formula; symmetry; functional; remark; result
LuNb2Al4; I4/mmm; MACE-MPA-0 (machine-learned potential); -; "C44 58.95 GPa; ν (Hill average) 0.278; longitudinal sound velocity vl (polycrystalline) 5.844 km s⁻¹; S-wave velocity of the polycrystalline material 3.242 km s⁻¹; Debye temperature from elastic constants 408.8 K"
Ni₅Pd₂Fe; I4/mmm; EAM (force field); -; "C44 87.18 GPa; ν (Hill average) 0.340; longitudinal sound velocity vl (polycrystalline) 4.761 km s⁻¹; S-wave velocity of the polycrystalline material 2.344 km s⁻¹; Debye temperature from elastic constants 341.2 K"
GaMn₃Hf₂; R-3m; PET-OMat-S (machine-learned potential); -; "C44 68.80 GPa; ν (Hill average) 0.307; longitudinal sound velocity vl (polycrystalline) 4.662 km s⁻¹; S-wave velocity of the polycrystalline material 2.460 km s⁻¹; Debye temperature from elastic constants 335.3 K"
Pt₇Rh₂; P-31m; SevenNet-0 (machine-learned potential); -; "C44 44.53 GPa; ν (Hill average) 0.400; longitudinal sound velocity vl (polycrystalline) 4.053 km s⁻¹; S-wave velocity of the polycrystalline material 1.654 km s⁻¹; Debye temperature from elastic constants 224.1 K"
Co₅ZrHf₄; P4/mmm; PET-OMat-S (machine-learned potential); -; "C44 52.23 GPa; ν (Hill average) 0.321; longitudinal sound velocity vl (polycrystalline) 4.311 km s⁻¹; S-wave velocity of the polycrystalline material 2.215 km s⁻¹; Debye temperature from elastic constants 294.1 K"
KTlZn2As2; P-3m1; SevenNet-l3i5 (machine-learned potential); -; "C44 8.22 GPa; ν (Hill average) 0.270; longitudinal sound velocity vl (polycrystalline) 2.909 km s⁻¹; S-wave velocity of the polycrystalline material 1.632 km s⁻¹; Debye temperature from elastic constants 182.0 K"
ScLuTe₂; P-3m1; PET-OMat-S (machine-learned potential); -; "C44 52.40 GPa; ν (Hill average) 0.329; longitudinal sound velocity vl (polycrystalline) 3.601 km s⁻¹; S-wave velocity of the polycrystalline material 1.819 km s⁻¹; Debye temperature from elastic constants 203.4 K"
MnGe2; I4/mmm; r²SCAN; doubtful; "C44 39.57 GPa; ν (Hill average) 0.156; longitudinal sound velocity vl (polycrystalline) 3.747 km s⁻¹; S-wave velocity of the polycrystalline material 2.393 km s⁻¹; Debye temperature from elastic constants 313.1 K"
Rh₈Ge; I4/mmm; PET-OMat-S (machine-learned potential); -; "C44 119.3 GPa; ν (Hill average) 0.323; longitudinal sound velocity vl (polycrystalline) 5.475 km s⁻¹; S-wave velocity of the polycrystalline material 2.799 km s⁻¹; Debye temperature from elastic constants 386.1 K"
Pt₃Cr; I4/mmm; SevenNet-l3i5 (machine-learned potential); -; "C44 106.9 GPa; ν (Hill average) 0.339; longitudinal sound velocity vl (polycrystalline) 4.446 km s⁻¹; S-wave velocity of the polycrystalline material 2.196 km s⁻¹; Debye temperature from elastic constants 296.8 K"
AgAuPd₆; P4/mmm; PET-MAD-S 1.6 (machine-learned potential); -; "C44 57.72 GPa; ν (Hill average) 0.377; longitudinal sound velocity vl (polycrystalline) 4.033 km s⁻¹; S-wave velocity of the polycrystalline material 1.793 km s⁻¹; Debye temperature from elastic constants 241.2 K"
Ga₃AgZr₂; R-3m; PET-OMat-S (machine-learned potential); -; "C44 62.12 GPa; ν (Hill average) 0.247; longitudinal sound velocity vl (polycrystalline) 5.034 km s⁻¹; S-wave velocity of the polycrystalline material 2.916 km s⁻¹; Debye temperature from elastic constants 368.7 K"
Hg₂Zn₂STe₃; P3m1; MACE-MPA-0+D3(BJ) (machine-learned potential); -; "C44 11.48 GPa; ν (Hill average) 0.361; longitudinal sound velocity vl (polycrystalline) 3.158 km s⁻¹; S-wave velocity of the polycrystalline material 1.475 km s⁻¹; Debye temperature from elastic constants 159.8 K"
CdRuBa₂N; P4/mmm; SevenNet-0 (machine-learned potential); -; "C44 11.09 GPa; ν (Hill average) 0.339; longitudinal sound velocity vl (polycrystalline) 3.489 km s⁻¹; S-wave velocity of the polycrystalline material 1.720 km s⁻¹; Debye temperature from elastic constants 188.1 K"
Ga4P2AsSb; P3m1; SevenNet-l3i5 (machine-learned potential); -; "C44 26.05 GPa; ν (Hill average) 0.283; Vickers hardness HV from an empirical formula 4.479 GPa; longitudinal sound velocity vl (polycrystalline) 4.545 km s⁻¹; S-wave velocity of the polycrystalline material 2.499 km s⁻¹; Debye temperature from elastic constants 289.6 K"
LiYO₂; P6₃/mmc; MACE-MPA-0 (machine-learned potential); -; "C44 2.44 GPa; ν (Hill average) 0.385"